First-principles data

Q: What does DFT (PBEsol) give for the (11-20) surface of InBP2 (P3m1) (7.3 Å film) (remark: doubtful: it includes the strain energy of another functional's geometry)?
A: The surface energy per unit area is 0.2 J m-2.